## KLaBi [Imm2]
DFT-PBEsol results
average volume per atom: 36.4 Å³ per atom